First-principles data

Formula; Case; Method; Remark; Diffusion barrier for 10 Å of travel starting at the global-minimum site [eV]
an extra Ni atom in amorphous SiOₓ with x = 1.5; charge 0, mean over cells; HSE06 on r²SCAN geometries; "not checked against measurements; the glass is a bond-switching model; an electronic state is unsure"; 1.66